r2SCAN run on YPd intermetallic (Cmcm, orthorhombic), (010) facet finished: adsorption energy of whole CH4 in r2SCAN = -0.13 eV
r2SCAN run on ZnSnBi2 (I-42d), (110) surface finished: adsorption energy of whole CH4 in r2SCAN = -0.07 eV
r2SCAN run on Mg2CuZn (Fm-3m), (110) surface finished: adsorption energy of whole CH4 in r2SCAN = -0.13 eV
r2SCAN run on Ag2 Hg1 Se3 Si1 Te1(010) surface (Cm, monoclinic) finished: adsorption energy of whole CH4 in r2SCAN = -0.12 eV
r2SCAN run on La₃PdCu₃ intermetallic (Imm2, orthorhombic), (001) facet finished: adsorption energy of whole CH4 in r2SCAN = -0.14 eV
r2SCAN run on PuTl₇ intermetallic (Fm-3m, cubic), (111) facet finished: adsorption energy of whole CH4 in r2SCAN = -0.23 eV
r2SCAN run on niobium nitride Nb₅N₆ (P6₃/mcm, hexagonal), (10-12) facet finished: adsorption energy of whole CH4 in r2SCAN = -0.20 eV
r2SCAN run on strontium tantalum oxide Sr₃Ta₄O₁₂ (Im-3, cubic), (100) facet finished: adsorption energy of whole CH4 in r2SCAN = -0.23 eV
r2SCAN run on potassium copper telluride KCuTe (P6₃/mmc, hexagonal), (11-24) facet finished: adsorption energy of whole CH4 in r2SCAN = -0.17 eV
r2SCAN run on wurtzite magnesium telluride(10-10) surface finished: adsorption energy of whole CH4 in r2SCAN = -0.13 eV
r2SCAN run on magnesium nickel rhodium phosphide MgNi₃Rh₃P₄ (P-6m2, hexagonal), (20-21) facet finished: adsorption energy of whole CH4 in r2SCAN = -0.11 eV
r2SCAN run on barium lanthanum oxide BaLa₄O₆ (Cmcm, orthorhombic), (130) facet finished: adsorption energy of whole CH4 in r2SCAN = -0.13 eV